With PBEsol, we obtain for the band of the antisymmetric Hf-Cl stretch of Cl bonded to Hf (mixed with the symmetric Hf-N stretch of NH2 bonded to Hf and Si; one mode per cell) at the reacting site after the step N-H* + HfCl4 → N-HfCl3* + HCl on SiO2(101) (α-cristobalite, 4.9 NH2/nm²) (1.6 nm² per periodic cell) (remark: not checked against measurements; one of several forms of this termination; the product may have lower forms; less sure, as it couples to atoms that were held) an IR intensity per cell with the field normal to the surface of 4.3 km/mol.